Simulation summary

Within r2SCAN+rVV10, the reaction HfCp2Me2 → Hf(C5H5)2Me* + Me* (HfCp2Me2 = bis(cyclopentadienyl)dimethylhafnium) at a full inhibitor layer of pyridine (bound by pyridine → C5H4N* + ½ H2; 4.7 per nm²), less one molecule per cell, on bare Cu(111) (1.48 nm² cell) (remark: not checked against measurements; from a constrained structure, not a true saddle; its electronic state is in doubt) is found to have an ETS − E(separated reactants) of 1.01 eV, a transition-state energy relative to the adsorbed state of 1.74 eV and a ΔETS, inhibited minus uninhibited surface, each at its best site of 1.37 eV. TiI4 adsorbed on a full inhibitor layer of (dimethylamino)trimethylsilane (bound by SiMe3(NMe2) + H* → SiC3H9* + C2H7N; 2.8 per nm²) on amorphous SiO2 surface bearing 4.1 OH groups per nm² (1.45 nm² cell, gas at 10 Pa) was studied in transition-state theory on HSE06-D3(BJ)//r2SCAN+rVV10 (remark: not checked against measurements; one patch of a glass that a learned potential made; the slab has a lower form; with estimated vibrations), where its log10 of the equilibrium fractional coverage by the intact molecule at 400 °C, ignoring reactions equals -9.3. Within rev-vdW-DF2//r2SCAN+rVV10, H2 adsorbed on a full inhibitor layer of pyrrole (bound by pyrrole → C4H4N* + ½ H2; 3.9 per nm²) on bare TiN(100) surface (1.78 nm² cell) (remark: r2SCAN+rVV10 missed its lab check on layers' densities and losses; includes a rearrangement of the surface) is found to have a molecular adsorption energy, E(surface + molecule) − E(surface) − E(molecule) of -0.10 eV. Within r2SCAN+rVV10, the reaction O-H* + HfCp(OMe)3 → O-Hf(C5H5)(OMe)2* + MeOH (HfCp(OMe)3 = (cyclopentadienyl)trimethoxohafnium) at a full inhibitor layer of aniline (bound by aniline + OH* → C6H6N* + H2O; 4.2 per nm²), less one molecule per cell, on amorphous HfO2 surface bearing 6.7 OH groups per nm² (1.19 nm² cell) (remark: one patch of a glass that a learned potential made) is found to have a Bader charge on the reacting H atom in the transition state of 0.62 e and a Bader charge on the reacting Hf atom in the transition state of 2.55 e. Within transition-state theory on rev-vdW-DF2//r2SCAN+rVV10, (cyclopentadienyl)trimethoxohafnium adsorbed on a full inhibitor layer of aniline (bound by aniline → C6H6N* + ½ H2; 2.7 per nm²), less one molecule per cell, on bare W(110) slab (1.48 nm² cell, gas at 10 Pa) (remark: not checked against measurements; with estimated vibrations) is found to have a log10 of the equilibrium fractional coverage by the intact molecule at 250 °C, ignoring reactions of -10.7. The reaction C12H28NSi* → CH2* + C11H26NSi* at a full inhibitor layer of (dimethylamino)dimethyl(octyl)silane (bound by SiMe2(nOct)(NMe2) → SiC12H28N* + ½ H2; 1.9 per nm²) on bare Ru(0001) slab (1.57 nm² cell) was studied in transition-state theory on rev-vdW-DF2//r2SCAN+rVV10 (remark: r2SCAN+rVV10 missed its lab check on layers' densities and losses; some of the layer's molecules broke further as it was packed; the reference surface relaxed to a lower form; with estimated vibrations), where its forward Arrhenius activation energy at 250 °C equals 0.26 eV, its common logarithm of the forward-reaction rate coefficient in s⁻¹ at 250 °C equals 10.6 and its log10 of the gross forward rate per site in s⁻¹ at 250 °C, not corrected for the reverse reaction equals 10.6. The reaction N-H* + HfCl4 → N-HfCl3* + HCl at a full inhibitor layer of (3-aminopropyl)triethoxysilane (bound by APTES → SiC9H22NO3* + H*; 1.7 per nm²) on amorphous Si3N4 with 4.3 NH2 and 4.3 NH per nm² (1.16 nm² cell, gas at 10 Pa) was studied in transition-state theory on optB88-vdW//r2SCAN+rVV10 (remark: not checked against measurements; its edge-sharing tetrahedra may be unusually reactive; one patch of a glass that a learned potential made; other bonds change too; the reference layer relaxed to a lower form; the slab has a lower form; with estimated vibrations), where its log10 of the net rate per site in s⁻¹ at 150 °C, ignoring competing reactions equals -4.2, its log10 of the net rate per site in s⁻¹ at 250 °C, ignoring competing reactions equals -0.6 and its log10 of the net rate per site in s⁻¹ at 350 °C, ignoring competing reactions equals 1.8.